Formula	Space group	System	Functional	Electron work function [eV]
TiPdGe(10-10)	P-62m, hexagonal	film thickness 7.6 Å	DFT (PBEsol)	4.35